First-principles data

1. PbSn2SSe2 (I4/mmm): DFT-PBEsol elastic constant C44 15.58 GPa, Poisson's ratio (Hill average) 0.281, longitudinal speed of sound in a polycrystal 3.774 km/s, transverse speed of sound in a polycrystal 2.082 km/s, elastic Debye temperature 233.1 K